1. adsorbate-free GaAs(110), reaction N (adatom) + As (top layer) → N (top layer) + As (adatom) (incorporation of an adatom), 1.35 nm² surface cell: r²SCAN+rVV10 (remark: includes a rearrangement of the surface) Bader charge of the N atom (in the top layer) -1.55 e